Computed values

PBEsol ΔSCF on r²SCAN+rVV10 geometries run on α-cristobalite SiO2(101) surface with 4.9 single silanol groups per nm², C atom (in C13H17O4Zr; bonded to H, O and 2 C; one of 2 alike) of the adsorbed product of the step O-Zr(MeCp)2(OMe)* + O3 → O-Zr(MeCp)(OMe)(MeCpO3)* (earlier: Zr(MeCp)2Me(OMe) binds at O-H and loses Me as CH4), surface concentration Γ = 0.61 nm⁻² (remark: not checked against measurements; the product may have lower forms) finished: core-level C 1s binding-energy shift (relative to C bonded to H, 2 C and Zr in gaseous Zr(MeCp)2Me(OMe), a mean over 4 such atoms) = 2.35 eV
r²SCAN ΔSCF on r²SCAN+rVV10 geometries run on non-crystalline HfO2 carrying 6.7 fluorine atoms per nm² of surface, C atom (bonded to 3 H and Ga, and to Hf of the surface) of intact adsorbed GaMe3, surface concentration Γ = 0.84 nm⁻² (remark: not checked against measurements; one small patch, and a learned potential made the glass; the surface is metastable, as it has a lower form) finished: ΔBE(C 1s) vs. C bonded to 3 H and Ga in GaMe3(g) = -0.20 eV, initial-state effect on the C 1s BE shift relative to the C atom bonded to 3 H and Ga in GaMe3 vapor = 1.19 eV, final-state effect on the carbon 1s binding-energy shift relative to carbon bonded to 3 H and Ga in gas-phase trimethylgallium = -1.39 eV